## SrLiBi (P-6m2)
rSCAN results
theoretical energy band gap: 0.47 eV